BaBi₂O₄ [C2/m] by DFT-HSE06 → minimum site-exchange energy of two unlike atoms 1.46 eV
AgCdInPo₃ [C222₁], elements: metals by r2SCAN+rVV10 → minimum site-exchange energy of two unlike atoms 0.13 eV
chalcopyrite AgGaTe₂ by DFT-HSE06 → minimum site-exchange energy of two unlike atoms 1.18 eV
SrLaPd [Cmcm] by r2SCAN+rVV10 → minimum site-exchange energy of two unlike atoms 0.80 eV
CaMo₂O₄ [Fd3̄m] by r2SCAN+U → minimum site-exchange energy of two unlike atoms 2.14 eV
SrNi₂As₂ [I4/mmm] by r2SCAN+rVV10 (remark: another defect is cheaper) → minimum site-exchange energy of two unlike atoms 3.63 eV
Hf3AuC2 [P63/mmc] by DFT-r2SCAN → minimum site-exchange energy of two unlike atoms 3.95 eV
InGe₆Se₈ [R3̄] by r2SCAN+rVV10 → minimum site-exchange energy of two unlike atoms 0.32 eV